Crystal  Symmetry  Method  Result
Nb2Fe3Pt4  C2/m  r2SCAN+SOC  magnetic anisotropy constant K 1.21 MJ/m³; magnetic anisotropy ΔE 0.33 meV per magnetic atom; anisotropy field 4.2 T; magnetic hardness parameter 1.72; theoretical maximum energy product 103 kJ/m³; magnetization due to electron spin 0.72 T
InZr2S  No. 160  DFT (r2SCAN)  mean Bader charge on zirconium atoms 1.31 e; mean Bader charge on indium atoms -0.89 e; mean Bader charge on sulfur atoms -1.72 e
SnZr2Sb3  No. 115  DFT (r2SCAN)  average Bader volume of Zr 16.0 Å^3; average Bader volume of Sn 24.1 Å^3; average Bader volume of Sb 29.7 Å^3
Gd4Ru6O19  I23  DFT (r2SCAN)  EFG tensor eigenvalue Vzz for Gd 2.22 ×10²¹ V/m²; Gd-site field-gradient asymmetry parameter 0.00; Gd quadrupolar coupling magnitude 68.1 MHz; frequency of the uppermost Gd NQR line 34.1 MHz; EFG tensor eigenvalue Vzz for Ru -11.9 ×10²¹ V/m²; Ru-site field-gradient asymmetry parameter 0.35